Fe$_{7}$Pd in Im$\bar{3}$m
functional: DFT (LDA)
ρ: 9.226 g/cm3
mean distance to the closest neighbouring atom: 2.440 Å
length of lattice vector a: 5.636 Å
mean distance d$_{avg}$ of the 8 nearest atoms from the Pd site: 2.440 Å

TiCu in P4/mmm
functional: DFT-PBE
ρ: 6.297 g/cm3
mean distance to the closest neighbouring atom: 2.672 Å
length of lattice vector a: 3.070 Å
c-axis length: 3.117 Å
shortest Cu–X distance (X any atom): 2.672 Å
expt.: a = 3.14, c = 2.856 Å (δ, L1_0); TiCu (amorphous): density = 6.25 g/cm³